Simulation summary

| Compound | Case | Method | Remark | Result |
|---|---|---|---|---|
| heterobilayer of SnSSe over PtSe₂, stacked AbC AcB, with atomic planes S, Sn, Se from the bottom up in the upper layer | stacking listed bottom to top, anions in uppercase, layers strained to a common in-plane lattice constant | rev-vdW-DF2 with spin-orbit coupling | not checked against measurements; rough, as the gap is nearly or fully closed | calculated band gap 0.0 eV |
| layered hexagonal (held flat) GaN with Fe on 4.17% of the cation sites | stress-free, one quasi-random Ga46Fe2N48 cell | HSE06 on r²SCAN+rVV10 geometries | this method missed its lab check | calculated band gap (counting any defect levels) 2.7 eV |
| polar o-HfO₂ with 6.25% of the cations replaced by La and 1.56% of the O sites left vacant as compensation | polar-phase (111) in-plane lattice, ε_∥ = -2%, this phase in its lowest-energy epitaxial orientation, single quasirandom Hf₃₀La₂O₆₃ supercell | LDA | not checked against measurements | calculated band gap (counting any defect levels) 3.6 eV |
| wurtzite AlN with Sr on 8.33% of the cation sites and Hf on 8.33% of the cation sites | stress-free, one quasi-random Al40Sr4Hf4N48 cell, lowest unconstrained path found for polarization reversal in 48 formula units | HSE06 on r²SCAN+rVV10 geometries | - | calculated band gap (at the transition state) 3.4 eV |
| wurtzite AlN with Zn on 25% of the cation sites and Sn on 25% of the cation sites | stress-free, one quasi-random Al24Zn12Sn12N48 cell, lowest unconstrained path found for polarization reversal in 48 formula units | HSE06 on r²SCAN+rVV10 geometries | - | calculated band gap (at the transition state) 1.5 eV |
| perovskite SrTiO₃/LaScO₃ (001) superlattice | repeated bilayer of 1 and 1 cation planes, free of stress, monoclinic space group Pc | LDA | not checked against measurements | calculated band gap 2.1 eV |
| GaN in the NaCl (B1) structure containing 4.17% magnesium and 2.08% tantalum on the metal sites | zero stress, one Ga₄₅Mg₂TaN₄₈ special quasirandom structure (SQS) | HSE06 on r²SCAN+rVV10 geometries | this method missed its lab check | calculated band gap (counting any defect levels) 1.9 eV |
| rutile TiO₂/HfO₂ (101) superlattice | layers alternately 3 and 1 cation planes thick, unstressed cell, SG P21/c | HSE06 on r²SCAN+rVV10 geometries | not checked against measurements; the rutile cell can't hold a distortion that may lower it | calculated band gap 3.6 eV |